First-principles data

When the neutral point defect V(As) (site 2 of 5) in Ga7PAs5Sb [Cm, no. 8] (42-atom host supercell, chemical potentials taken from the elemental phases) is calculated with PET-MAD-S 1.6 (machine-learned potential), the ΔE_f is 3.78 eV.